Computed values

formula & case & theory & final length of the Ge-Ga bond formed in the reaction [angstrom] & final length of the H-P bond formed in the reaction [angstrom] \\
\hline
adsorbate-free GaP(110) & reaction GeH4(g) → GeH3* + H* (dissociative adsorption; GeH3 goes to the Ga atom and H to the P atom) at two bonded surface atoms (bare Ga and bare P), simulation cell of area 1.25 nm² & r²SCAN+rVV10 & 2.42 & 1.44 \\